β-gallium oxide, Ga-site Si adjacent to Ga-site Zn, charge +1, spin 1/2, on the Ga site with 4 O at a mean 1.84 Å and the Ga site with 4 O at a mean 1.84 Å, about C1 symmetry, nucleus: Zn with 4 O at 1.88 to 2.02 Å, part of the defect, 2.02 Å from the atom with the most spin; DD-PBE0 on HSE06 geometries; quadrupole coupling eQVzz/h of ⁶⁷Zn: -27.5 MHz; net spin on the atom (in its Voronoi cell): 0.002 electrons
Int2 (Si(OH)₂F-OSiH₃ + H₃PO₄, Si–O cleavage, SiO₂ cluster model, aq.), 6 further explicit waters, etchant at 1 mol/L, associative path; at this point: adduct; ωB97M-V/SMD//B3LYP-D4; Si-O Wiberg bond order (bond to the leaving group): 0.34; intrinsic atomic orbital charge on the central Si: 1.93 e; intrinsic atomic orbital charge on the leaving O: -0.85 e